formula & symmetry & case & functional & remark & result \\
\hline
Si–Si bond-breaking reaction in H2O solution between the NH$_2$O⁻ anion and an edge Si(OH)F-Si unit of the H-saturated Si10 cage representing a silicon (100) facet & - & 3 additional explicit water molecules, 1 M etchant, associative mechanism & PBE0-D3(BJ)/SMD//B3LYP-D4 & this method missed its lab check & Gibbs energy of the reactant complex relative to the separated reactants (25 °C) -33.0 kJ/mol; Gibbs energy of the first transition state relative to the separated reactants (Si-O forms and H transfer, 25 °C) -5.1 kJ/mol; Gibbs energy of the first intermediate relative to the separated reactants (adduct, 25 °C) -31.6 kJ/mol; Gibbs energy of the second transition state relative to the separated reactants (Si-Si breaks, 25 °C) -14.3 kJ/mol; Gibbs energy of the second intermediate relative to the separated reactants (with the bond broken and a new group on the center, 25 °C) -23.9 kJ/mol; Gibbs energy of the third transition state relative to the separated reactants (H transfer, 25 °C) -21.8 kJ/mol \\
Nd-doped anatase TiO$_2$ with 1 Nd on the Ti sublattice and 1 H at interstitial sites per 16 f.u. & - & lowest-energy arrangement found, stress-free, space group Pm, axes of the ideal anatase cell with a ≤ b, single domain at 0 K, clamped strain & r2SCAN+rVV10 with PBEsol's Born charges and ε∞ & this method missed its lab check & permittivity between fields of ±1 MV/cm (along b) 50.7; polarization induced by 1 MV/cm (along b) 4.40 μC/cm²; energy density stored at 1 MV/cm (along b) 2.18 J/cm³ \\
H$_2$_ads → 2 H_ads on Ru(10-15) (preadsorbed acac, 2.4 nm⁻²) & - & 1.69 nm² cell, acac: acetylacetonate & rev-vdW-DF2 & this method missed its lab check on clean surfaces' barriers & reverse activation barrier from the separately adsorbed products 0.65 eV; energy of the transition state relative to the gas-phase reactant -0.44 eV \\
LiF surface with (100) orientation & - & ligand transfer F* + Si(CH3)3(OCH3) → OCH3* + SiF(CH3)3, which hands OCH3 to a top Li atom (originally bonded to 5 F), periodic surface cell, 1.18 nm² in area & RPBE//r2SCAN+rVV10 & r2SCAN+rVV10 missed its lab check on barriers; a lower path may exist; a surface atom is also pulled from its site & activation barrier (from the adsorbed state) 2.17 eV; transition-state energy (relative to the separated reactants) 2.47 eV; reverse barrier (from the adsorbed products) 0.39 eV \\
reaction Ru(EtCp)2* → Ru(EtCp)* + (EtCp)* on Al-terminated RuAl(100) precovered with 2.5 CH3 per nm² & - & slab area 1.61 × 10⁻¹⁴ cm² per cell & RPBE//rev-vdW-DF2 & the saddle has no imaginary mode on a rigid slab; DFT didn't follow the whole path; the reactant is unbound in this method, so this means little & activation barrier from the adsorbed reactant 2.61 eV \\
adsorbed rhodium cluster of 5 atoms on clean monoclinic ZrO$_2$(-111) & - & most stable configuration found, no reaction with the surface & rev-vdW-DF2 & the same calculation in r2SCAN+rVV10 missed its lab check; rests on an intact structure that is metastable against reacting with the surface & binding energy per atom against isolated adatoms (positive if bound) 1.27 eV; energy to detach one atom as an isolated adatom 1.86 eV \\
wurtzite GaN & - & complex of Mg substituting for Ga and Zn substituting for Ga, charge 0, spin 1, about Cs symmetry, nucleus: N with 3 Ga at 1.92 to 1.94 Å and 1 Zn at 2.01 Å, 3.22 Å from the atom with the most spin, mean of 2 alike & HSE06 & probably depends on the cell's size; the sign means little, as η is near 1 & quadrupole coupling eQVzz/h of ¹⁴N 0.41 MHz; field-gradient asymmetry η 0.96 \\
In diffusion along the Σ5(210)[001] STGB in fcc Ir & - & - & PBEsol & the same calculation in r2SCAN missed its lab check & energy of the substitutional In above the most stable state of In there 0.00 eV; energy of the pair of substitutional In and a vacancy on Ir sites above the most stable state of In there 0.43 eV; energy of the In interstitial or interstitialcy above the most stable state of In there 1.92 eV \\
rutile SnO$_2$ & - & Al substituting for Sn, total spin moment of 1 μB in the 0 charge state and 0 μB in the -1 charge state & r2SCAN & from an extrapolated curve; such barriers missed their lab check, and real ones can be far lower & Marcus capture barrier (electron capture at charge 0) 1.01 eV; classical capture barrier from the configuration-coordinate curves (hole capture at charge -1) 0.02 eV; Marcus capture barrier (hole capture at charge -1) 0.02 eV \\
a-InGaZnO (In:Ga:Zn = 1:2:1) & - & In atom (bonded to 6 O at 2.09 to 2.36 Å), defect-free, melt-quenched sample 5 & r2SCAN with semicore states & such values missed their lab check, which had only other elements; a learned potential made the glass & quadrupole coupling C_Q of ¹¹⁵In 258 MHz \\
solid Al2(C6H14NO)2(Me)4 (C6H14NO has SMILES CC(C)N([O-])C(C)C) & - & crystal of discrete molecules packed in P-1, 1 f.u. in the primitive cell & rev-vdW-DF2 & - & density 1.105 g/cm³; lowest optical phonon wavenumber at Γ 43 cm-1 \\
3C-SiC & F-43m & complex of P substituting for Si and the C vacancy, 3C polytype, charge 0, spin 1/2, about Cs symmetry, nucleus: Si with 3 C at 1.88 to 1.98 Å, 3.03 Å from the atom with the most spin, mean of 2 alike & r2SCAN on HSE06 geometries & the isotropic part lacks core polarization & isotropic ²⁹Si hyperfine coupling a -12.7 MHz; axial ²⁹Si hyperfine coupling b (A∥ = a + 2b) -6.44 MHz \\
bare hexagonal La2O3(0001) & - & Hf atom (bonded to 4 N, and to O of the surface) of intact adsorbed Hf(NMe2)4, coverage 0.83 per nm² & r2SCAN+rVV10 & - & shortest bond length Hf-N 2.10 Å; longest bond length Hf-N 2.14 Å; bond length Hf-O (to the surface) 2.11 Å; height above the adsorbate-free surface's top heavy atom 2.4 Å \\
orthorhombic Hf$_{0.5}$Zr$_{0.5}$O$_2$ MIM structure (W(001) electrodes, O excess of 6.0 atoms/nm²) & - & Zr atom (bonded to 6 O at 2.07 to 2.19 Å and 1 F at 2.10 Å; bonded to the added F; 2.9 Å into the orthorhombic Hf0.5Zr0.5O2 from the electrode's outer plane that the polarization points towards) at interstitial F (2.5 Å into the orthorhombic Hf0.5Zr0.5O2 from the electrode's outer plane that the polarization points towards) in a stack & r2SCAN & one small model of the interface; the stack has a lower, rebuilt form; includes a wider rearrangement of the stack & Bader charge of Zr (ground state) 2.69 e; gain of electrons on the atom with a core hole (in the bands within about 1 eV of the Fermi level) 0.68 \\
decomposition of Al(CH$_3$)$_2$BrCl* to Al(CH$_3$)BrCl* + CH$_3$* on D0₂₃-structured (I4/mmm) ZrAl$_3$(110) with Al termination & - & - & RPBE//rev-vdW-DF2 & this method puts whole depositions too far uphill & reaction energy (each species adsorbed separately) -0.31 eV \\
amorphous Ga-Zn oxide (Ga:Zn = 1:2) & - & Zn atom (neighbours O at 1.81, 1.84 and 2.04 Å; nearest metal Zn at 2.79 Å; 2.12 Å from the defect) at an O vacancy (charge +2; the missing O was bonded to 1 Ga and 3 Zn; nearest metals Zn at 2.1 Å, Zn at 2.3 Å, Zn at 2.5 Å, Ga at 3.1 Å and Zn at 3.3 Å) & r2SCAN ΔSCF & not checked against measurements; a learned potential made the glass; includes a lasting rearrangement of the glass; without the cell's charged background, about 0.2 eV higher per unit of positive charge & core-level Zn 2p binding-energy shift (relative to its element's mean in the defect-free film) 0.74 eV \\
NH-terminated TiN(111) (1 ML of NH on the sites of the next N layer) & - & W atom (in F5W; bonded to 5 F, and to N of the surface) of the adsorbed product of the step N-H* + WF6 → N-WF5* + HF, 1.08 nm⁻² coverage & RPBE ΔSCF on r2SCAN+rVV10 geometries & not checked against measurements; an idealized termination; the product may have lower forms; less sure for a transition metal in a compound & core-level W 4f7/2 binding-energy shift (relative to W bonded to 6 F in gaseous WF6, after adding the adsorbate-free surface's work function) -8.50 eV \\
ZrSiO$_4$ glass & - & one H2O molecule, at one cell's bottleneck, in a ring of 4 Zr, 3 Si and 7 O atoms, centred 1.6 Å from the nearest atom of the undisturbed glass, closest contact H to O 1.71 Å & transition-state theory on r2SCAN+rVV10 & not checked against measurements; a learned potential made the glass; for the intact gas, which may also react with the glass; uncertain by an order of magnitude or more; a real film may be far more permeable & log10 of the permeability in mol/(m s Pa) (that cell's, dilute gas, 200 °C) -21.9; log10 of the permeability in mol/(m s Pa) (that cell's, dilute gas, 400 °C) -20.1; log10 of the permeability in mol/(m s Pa) (that cell's, dilute gas, 900 °C) -18.1 \\
thermal ALD of MoSi2 on Mo/Si-terminated tetragonal MoSi2(110) from Mo(CO)6, then SiH2I2 & - & doses: 10 Pa for 2 s then 100 Pa for 10 s, with 5 s purges & a mean-field microkinetic model on RPBE//rev-vdW-DF2 (worse than guessing on published processes) & this model missed its lab check; growth from the precursor alone may be false; the model has no sink for the precursor's carbon, so any that stays limits growth; some by-products' volatility is assumed; no growth of MoSi2; that may be false, as this functional puts deposition too far uphill & net Mo growth per cycle (100 °C) 0.00 atoms/nm²; net Si growth per cycle (100 °C) 0.00 atoms/nm²; net Mo growth per cycle (200 °C) 0.00 atoms/nm²; net Si growth per cycle (200 °C) 0.00 atoms/nm²; net Mo growth per cycle (300 °C) 0.00 atoms/nm²; net Si growth per cycle (300 °C) 0.00 atoms/nm² \\
the gas-phase abstraction B(CH3)3 + CH3 → B(CH2)(CH3)2 + CH4 & - & - & transition-state theory with Eckart tunneling on CCSD(T)//ωB97X-D3(BJ) & this method's rates of abstraction were about tenfold off measurements & log10 of the rate constant in cm³ molecule⁻¹ s⁻¹ (100 °C, high-pressure limit) -18.1; log10 of the rate constant in cm³ molecule⁻¹ s⁻¹ (200 °C, high-pressure limit) -17.1; log10 of the rate constant in cm³ molecule⁻¹ s⁻¹ (300 °C, high-pressure limit) -16.3; log10 of the rate constant in cm³ molecule⁻¹ s⁻¹ (400 °C, high-pressure limit) -15.7 \\
c-Si & - & complex of a substitutional As dopant and a substitutional Pt dopant, most stable configuration of each charge state & HSE06 & - & transition level above valence band (+1/0) 0.61 eV; pressure coefficient of the transition level's height above the valence band (+1/0) 2 meV/GPa; pressure coefficient of the transition level's depth below the conduction band (+1/0) -20 meV/GPa \\
InAl$_3$As$_4$ & P-43m & C substituting for Al, chemically ordered alloy & HSE06 & this method missed its lab check & transition level above valence band (+1/0) 1.38 eV; transition level below conduction band (+1/0) 0.77 eV; transition level above valence band (0/-1) 1.68 eV; transition level below conduction band (0/-1) 0.47 eV \\
amorphous Ga2O3 & - & O atom (bonded to 3 Ga; 2.59 Å from the defect) at an O vacancy holding two H (charge +2; as one H on metal and a hydroxyl; the missing O was bonded to 3 Ga; nearest metals Ga at 1.9 Å, Ga at 2.3 Å, Ga at 2.5 Å, Ga at 2.7 Å and Ga at 2.9 Å) & LAK on r2SCAN geometries & such values missed their lab check; a learned potential made the glass & quadrupole coupling C_Q of ¹⁷O 4.60 MHz \\
cluster of 6 Nb atoms on Ag(111) & - & most stable configuration found, no reaction with the surface & PBEsol & the same calculation in r2SCAN+rVV10 missed its lab check & binding energy per atom against isolated adatoms (positive if bound) 2.73 eV; energy to detach one atom as an isolated adatom 3.22 eV; energy per atom relative to the bulk metal 1.88 eV; energy to split into adsorbed clusters of 4 and 2 atoms 2.38 eV; energy to split into adsorbed clusters of 3 and 3 atoms 2.82 eV \\